Task: estimate the r²SCAN result for an O vacancy with extra NH, near the a-HfO₂/a-In₂O₃ interface (0.0 Å into the a-HfO₂ from interface 1) (remark: one site in one model; a lower structure may be missing; the passivant doesn't stay bonded at the defect; includes a wider rearrangement of the stack; its depth differs with its charge; not checked against measurements).
Answer: ΔE of passivation exchanging atoms with molecular N₂ and H₂ (negative means exothermic), EF = midgap of amorphous In₂O₃ 0.74 eV and ΔE for passivation by NH₃ with H₂ released, negative if exothermic, EF at mid-gap of a-In₂O₃ 1.73 eV

Task: estimate the HISS result for a C dangling bond (backed by three Si) with added NH2 near the interface of SiO2 on the polar faces of 4H-SiC (interface 2 (SiO₂ on the carbon face, (0001̄), of 4H-SiC), 0.9 Å into the 4H-SiC) (remark: one site in one model; the site was built around H, so may be tight; a lower structure may be missing; not checked against measurements).
Answer: passivation reaction energy (negative if exothermic) exchanging atoms with N2 molecules and H2 molecules (Fermi level at mid-gap of 4H-SiC) -1.46 eV and passivation reaction energy (negative if exothermic) from NH3, releasing 1/2 H2 (Fermi level at mid-gap of 4H-SiC) -0.23 eV

Q: What does HISS give for a regular Si-Si bond with added NH near the interface of nitrided SiO2 on Si(001) (located in Si, interface 1 at a distance of 1.2 Å) (remark: one site in one model; a lower structure may be missing; not checked against measurements)?
A: The passivation reaction energy (negative if exothermic) exchanging atoms with N2 molecules and H2 molecules (Fermi level at mid-gap of Si) is -1.75 eV and the passivation reaction energy (negative if exothermic) from NH3, releasing H2 (Fermi level at mid-gap of Si) is -0.53 eV.